[PET-OMat-S (machine-learned potential)] BaSrAu2P2 (Imm2): lowest optical phonon at the zone centre (negative if imaginary) = 46.98 cm⁻¹
[PBEsol] Zr5Nb3 (P4/mmm): lowest optical phonon at the zone centre (negative if imaginary) = 43.38 cm⁻¹
[rVV10] Pb2Sn2S3Te (Amm2): lowest optical phonon at the zone centre (negative if imaginary) = -33.84 cm⁻¹
[PET-OMat-S (machine-learned potential)] La2AlSi2 (Immm), in the unit cell of Y2AlSi2: lowest optical phonon at the zone centre (negative if imaginary) = 67.75 cm⁻¹
[r2SCAN+rVV10] GaSb3STe5 (R3m), under 1 GPa pressure: lowest optical phonon at the zone centre (negative if imaginary) = 18.39 cm⁻¹
[PET-OMAD-S (machine-learned potential)] WCo2Al3 (P4/mmm): lowest optical phonon at the zone centre (negative if imaginary) = 115.2 cm⁻¹
[PBEsol] BaTeF6 (C2/m), in the unit cell of SrTeF6: lowest optical phonon at the zone centre (negative if imaginary) = -50.57 cm⁻¹, long-wavelength refractive index (mean over directions) = 1.503
[PET-OMat-S (machine-learned potential)] Rb2MnCl4Br2 (I4/mmm): lowest optical phonon at the zone centre (negative if imaginary) = 24.17 cm⁻¹
[r2SCAN] AgCuHgSnS4 (I-4), biaxially strained by +1.5% in the (100) plane, cell otherwise fixed: lowest optical phonon at the zone centre (negative if imaginary) = 34.94 cm⁻¹
[PBEsol] SnSi4Ge2C (Cm): lowest optical phonon at the zone centre (negative if imaginary) = 48.30 cm⁻¹
[r2SCAN] BaSnWO6 (P312): lowest optical phonon at the zone centre (negative if imaginary) = 80.56 cm⁻¹, mean electronic relative permittivity = 3.779, long-wavelength refractive index (mean over directions) = 1.944, birefringence (extraordinary less ordinary index) = -0.243
[PBEsol] ScZrAg4Ga2 (P-6m2): lowest optical phonon at the zone centre (negative if imaginary) = 46.52 cm⁻¹, resistivity from phonons at 300 K (in the basal plane) = 23.23 μΩ cm, resistivity from phonons at 300 K (along c) = 98.88 μΩ cm, electron-phonon coupling constant λ = 0.316, electrons' mean free path at 300 K = 7.844 nm